Calculated properties

When the (310) surface of MnAuSn [F-43m] is calculated with r2SCAN, the electron work function is 4.42 eV. We ran r2SCAN on a (101)-oriented surface of potassium hafnium titanium nitride (K<sub>4</sub>Hf<sub>3</sub>Ti<sub>9</sub>N<sub>16</sub>) [P4mm] and found that its surface energy γ is 1.36 J/m^2. When mercury hafnium oxide (HgHfO<sub>3</sub>) [P-1] is calculated with HSE06, the enthalpy of formation is -2.27 eV/atom. We ran r2SCAN on thallium silver aluminum oxide (TlAg<sub>3</sub>Al<sub>4</sub>O<sub>12</sub>) [Im-3] and found that its volume per atom is 9.7 A^3/atom.